Calculated properties

- Ba2AgCo3F12 in C2/m: r2SCAN+U bulk modulus B 54 GPa
- orthorhombic Ni-Rh-Cu compound NiRhCu6 in Amm2: r²SCAN CIELAB lightness L* 85, a* coordinate in CIELAB color space 0.00, CIELAB b* (+ yellow, − blue) 3, C* (CIELAB color) 3
- SO2F2 in P41212: r2SCAN+rVV10 O quadrupolar coupling magnitude 7.42 MHz, highest O NQR frequency 2.21 MHz, fluorine electric field gradient (Vzz) 25.1 ×10²¹ V/m², (Vxx − Vyy)/Vzz at the F site 0.09
- Pb(NH3)2Br2 in C2/m: r2SCAN+rVV10 H 1s orbital occupancy per atom 0.5, centre of gravity of the occupied H 1s states with respect to the top of the valence band -6.61 eV, Br 4p orbital occupancy per atom 5.5, centre of gravity of the occupied Br 4p states with respect to the top of the valence band -1.60 eV